DFT results

Q: What does rev-vdW-DF2 give for the reaction cyclo[CH(O)CHCH2CH2CHCH]* + O* → cyclo[CH(O)CHCHCH2CHCH]* + OH* on Ir(100)?
A: The r(C···H) of the scissile bond in the transition structure is 1.38 angstrom, the d(H–O) at the transition state for the incipient bond is 1.17 angstrom, the ν_imag of the transition state (magnitude, slab frozen) is 1223 cm-1, the q_Bader(ads) at the TS is -1.04 e and the change in forward activation energy on including zero-point energy is -0.19 eV.

Task: estimate the HISS result for C on Si's site with added H near the interface of nitrided SiO2 on the polar faces of 4H-SiC (0.7 Å into the 4H-SiC from interface 1, the Si face, (0001), of 4H-SiC against nitrided SiO2) (remark: one site in one model; the passivant doesn't stay bonded at the defect; not checked against measurements).
Answer: ΔE_rxn of passivation by atom exchange with molecular H2 (< 0 if exothermic, mid-gap Fermi level in 4H-SiC) -0.74 eV

Q: What does PBEsol give for the antipolar o-phase (Pbca) of Hf0.5Zr0.5O2 in which C replaces 1.56% of the host anions and charge-balancing vacancies take up 1.56% of the O sublattice (stress-free, one quasi-random Hf16Zr16CO62 cell) (remark: not checked against measurements)?
A: The computed band gap Eg (counting any defect levels) is 2.30 eV.

Task: estimate the r2SCAN on HSE06 geometries result for Sc_Si in zinc-blende CSi (3C polytype, charge 0, spin 1/2, about C3v symmetry, nucleus: Sc with 4 C at 2.10 to 2.17 Å, part of the defect, 2.17 Å from the atom with the most spin) (remark: transition-metal guests' couplings missed their lab check).
Answer: ⁴⁵Sc isotropic hfc constant 50.4 MHz and axial anisotropic part b of the scandium-45 hyperfine tensor (A∥ = a + 2b) 30.9 MHz

Task: estimate the r2SCAN+rVV10 result for the band of the antisymmetric Ge-Si stretch of SiH bonded to two Ge and Si (mixed with the motion of the slab's own bonds; one mode per cell) at the reacting site after the step SiH2* → SiH* + H* (bridging neighbouring atoms of two dimers in one row (Ge and Ge)) on Si(001)-(2×1) with its outermost layer of Ge, otherwise bare (2.4 nm² cell) (remark: not checked against measurements; the product may have lower forms).
Answer: surface-normal component of the infrared intensity per cell 0.0 km/mol

Q: What does HSE06 give for interstitial oxygen near the interface between amorphous Al2O3 and bixbyite In2O3(001) (0.4 Å into the amorphous Al2O3 from interface 2, bonded to 2 Al + 1 In at charge +2, bonded to 4 Al at charge -2) (remark: one site in one model; the defect moves or rebonds away from this site; its depth differs with its charge; this method missed its lab check)?
A: The isotropic O-17 hyperfine coupling constant of the atom with the largest spin density, charge state -1 is -47.2 MHz.

Task: estimate the HSE06 on r2SCAN geometries result for an O atom (bonded to 1 Ga and 2 Zn; to 1 Ga and 3 Zn without the defect; 3.69 Å from the defect) at interstitial H (charge -1; as a hydroxyl; nearest metals Ga at 2.3 Å, Zn at 2.6 Å, Zn at 2.7 Å, Ga at 2.7 Å and Ga at 3.4 Å) in amorphous Ga-Zn-O with Ga:Zn = 1:5 (remark: such values missed their lab check; a learned potential made the glass; metals trap two of the electrons, and in HSE06 such forms are almost never as stable as charge +1).
Answer: C_Q (e²qQ/h) of ¹⁷O 4.30 MHz

Task: estimate the r2SCAN result for Cr on Ga's site in GaAl3P4 (P-43m) (an ordered alloy).
Answer: minimum Cr–P interatomic distance in charge state -2 2.43 angstrom and Cr off-site displacement, q = -2 0.01 angstrom

Q: What does RPBE give for a Si3≡Si• dangling bond near the Al2O3/Si(001) interface (0.9 Å into the Si from interface 1, the upper (001) face of Si against Al2O3, total charge 0, reaction: Si• + HF → Si-F + H) (remark: one path at one site in one model; not checked against measurements)?
A: The reaction energy at infinite separation of reactants and products is 1.13 eV.

Q: What does transition-state theory on PBEsol give for a lone Sb ad-atom on Mo(100) (remark: the same calculation in r2SCAN+rVV10 missed its lab check on barriers)?
A: The single-path hopping rate in the most favourable direction at 25 °C is 2.5e-10 s⁻¹, the single-path hopping rate in the most favourable direction at 100 °C is 7e-06 s⁻¹, the single-path hopping rate in the most favourable direction at 250 °C is 0.85 s⁻¹ and the single-path hopping rate in the most favourable direction at 400 °C is 560 s⁻¹.

Task: estimate the HSE06 ΔSCF on r2SCAN+rVV10 geometries result for a Br atom (bonded to H, and to Hf of the surface; donating an H bond to F) of intact adsorbed HBr on amorphous HfO2 with 6.7 F atoms/nm² (coverage 0.84 per nm²) (remark: not checked against measurements; one small patch, and a learned potential made the glass; the surface is metastable, as it has a lower form; at best metastable, as a reacted form is lower; a bond of the surface opens).
Answer: chemical shift ΔEb of the bromine 3d5/2 binding energy relative to bromine bonded to hydrogen in HBr vapour -1.54 eV

Task: estimate the HISS result for the (V_O–S_O) defect complex in monoclinic Ga2O3 (on the O site with 3 Ga neighbours at a mean 1.91 Å and the O site with 3 Ga neighbours at a mean 1.91 Å, net spin 1 μB at charge +1 and 0 μB at charge 0, in a metastable form at charge 0) (remark: one charge is never the lowest (negative U); one vibration describes it poorly; such values missed their lab check).
Answer: Huang–Rhys factor on the q = +1 potential energy surface, starting from the q = 0 structure 67, effective phonon frequency ħΩ for charge state +1 in the +1/0 configuration coordinate diagram 27 meV, Huang–Rhys factor on the q = 0 potential energy surface, starting from the q = +1 structure 53 and effective phonon frequency ħΩ for charge state 0 in the +1/0 configuration coordinate diagram 24 meV